Simulation summary

With r²SCAN+rVV10, we obtain for NSr₂ (R3̄m) a field gradient Vzz (Sr) of -0.20 ×10²¹ V/m², a field gradient's asymmetry (Sr) of 0.00, a quadrupole coupling size (Sr) of 1.45 MHz, a highest NQR line (Sr) of 0.241 MHz, a field gradient Vzz (N) of 0.82 ×10²¹ V/m² and a field gradient's asymmetry (N) of 0.00.
Calculations on O₁₂P₃W₂ (P2₁/c) with DFT-HSE06 yield a sizes of the largest moments within atomic spheres (W) of 0.93 μB.
With r²SCAN+rVV10, we obtain for SbCNS3F6 (P-1) a magnetic moment of 0.00 μB/atom.
Calculations on Ca₃In₂O₁₈Se₆ (R3̄c) with DFT-r2SCAN yield a volume of 15.1 Å³/atom.